DFT results

[r²SCAN] cubic MgNi3H4 [Pm-3m]: density = 6.19 g/cm³, energy above competing phases = 129 meV/atom, cohesive energy = 3.15 eV/atom, states at Fermi level = 0.37 per eV per atom
[GGA-PBE] NaN3 [R-3m]: density = 1.76 g/cm³, energy above competing phases = -74 meV/atom, cohesive energy = 4.31 eV/atom; vs experimental value: density 1.853 g/cm³ (hexagonal)
[GGA-PBE] tetragonal LaAgSi [I4_1md]: density = 6.35 g/cm³, energy above competing phases = 47 meV/atom, cohesive energy = 4.30 eV/atom, states at Fermi level = 0.85 per eV per atom
[r²SCAN] Cs6NaSbTe [Imm2]: density = 2.88 g/cm³, energy above competing phases = 66 meV/atom, cohesive energy = 1.70 eV/atom
[r²SCAN] UAsTe [I4/mmm]: density = 9.36 g/cm³, energy above competing phases = -48 meV/atom, cohesive energy = 4.55 eV/atom, states at Fermi level = 0.69 per eV per atom; vs experimental value: density 9.836 g/cm³ (UGeTe type, X-ray diffraction)
[r²SCAN] tetragonal Ba2CdZnO2S2 [I-4m2]: density = 5.50 g/cm³, cohesive energy = 4.18 eV/atom
[r²SCAN] monoclinic KTcCl4 [Cm]: density = 2.88 g/cm³, energy above competing phases = 66 meV/atom, cohesive energy = 3.43 eV/atom
[GGA-PBE] millerite (nickel sulphide): density = 5.44 g/cm³, energy above competing phases = 12 meV/atom, cohesive energy = 4.28 eV/atom, states at Fermi level = 0.51 per eV per atom; vs experimental value: density 5.5 g/cm³ (millerite, specific gravity), cohesive energy 4.12 eV per atom (millerite)